the yttrium bismuth oxide YBiO4 (#141) was studied in MACE-MPA-0 (machine-learned potential), where its E_f equals -2.0 eV/atom.

Sc2CrN2O2 (P-6m2) was studied in DFT (PBEsol), where its magnetic moment per atom equals 0.2 μB per atom.

KScZr2O6 (Amm2) was studied in DFT-LDA, where its calculated band gap equals 3.4 eV.

Within GFN1-xTB (tight binding), a sheet of MoSSe (+3.6% uniaxial strain along a shortest lattice vector) (remark: without LO-TO splitting) is found to have a maximum zone-center phonon frequency (no LO-TO splitting) of 370 1/cm.

Within DFT (PBE), the hafnium titanium germanide HfTiGe2 (#11) is found to have a total density of states (TDOS) at E_F of 0.205 states/eV per atom.

Hg2Zn2STe3 (#6) was studied in DFT (PBEsol), where its cell length a equals 7.471 Å, its lattice parameter b equals 4.319 Å, its unit-cell parameter c equals 7.562 Å, its ρ equals 6.816 g cm⁻³, its average nearest-neighbour interatomic distance equals 2.570 Å and its angle β between the conventional lattice vectors a and c equals 109.1 deg.

Within PET-OMAD-S (machine-learned potential), HfSiCSn (#25) (remark: without LO-TO splitting) is found to have a maximum zone-center phonon frequency (no LO-TO splitting) of 798 1/cm.

Mg5ZnP2BiAs (#38) was studied in hybrid DFT (HSE06), where its calculated lowest direct band-gap energy E_dir equals 0.948 eV.

the hafnium aluminum nitride Hf4AlN3 (#194) was studied in MACE-MPA-0 (machine-learned potential), where its minimum optical phonon frequency ω_min at the Γ point (imaginary modes negative) equals 36.20 1/cm.

Within DFT (PBEsol), the Fe-Co compound Fe5Co2 (#12) is found to have a cell volume per atom of 11 A^3/atom.

Within LDA (VWN), TaNbMo2 (P2/m) (+3.6% uniaxial strain along [100]) is found to have a calculated band gap of 0.0 eV.

TaMoS3Se (#156) ((0001) plane strained biaxially by +2%) was studied in rev-vdW-DF2, where its near-Fermi-level density of states (DOS, window half-width ≈ 0.2 eV) equals 0.425 states/eV per atom.